First-principles data

compound, symmetry, system, method, calculated band gap [eV]
PbBa4At4 (001) surface, C2/m, 10.6 Å film, r²SCAN, 0.66